orthorhombic Sr$_4$CdZnP$_4$ (space group #25) | r2SCAN | ΔE$_f$: -1.1 eV/atom
orthorhombic BiVO$_4$ (space group #31) | DD-r2SCANH with spin-orbit coupling | difference between the lowest direct and fundamental band gaps (E$_{dir}$ − E$_g$) in DD-r2SCANH: 0.06 eV
rhombohedral SrSnO$_3$ (space group #148) | r2SCAN+rVV10 | ρ: 5.80 g/cc | cohesive energy: 5.28 eV/atom [observed: SrSnO3 (perovskite, Pnma): density 6.434 g/cm³ (from unit-cell volume)]
CaPd2Ga (space group Fm-3m) | PBEsol | ρ: 7.91 g/cc | DOS(E$_F$): 0.52 per eV per atom
orthorhombic CaCu$_4$Al (space group #65), wavelength: 800, thickness: 10 | PBEsol | lowest principal plasma energy: 5.62 eV | ratio of the second-largest to the largest principal plasma energy: 0.91 | reflectance (800 nm): 86 % | plasmonic quality factor −ε$_1$/ε$_2$ at 800 nm: 2.23 | CIE L*: 86 | a*: 2
Tl2InTe2Se2 (space group P-4m2) | r2SCAN+rVV10, for the best-conducting or the mean polarisation | E$_{pl}$ of the lowest plasmon mode (best-conducting or average polarization): 12.52 eV
hexagonal YNiP (space group #187) | r2SCAN, from the optical spectrum | intraband plasma energy ħω_p: 4.15 eV
tetragonal IrBe$_2$ (space group #139) | PBEsol with the coupling to phonons | Sommerfeld coefficient: 1.94 mJ/(mol K²)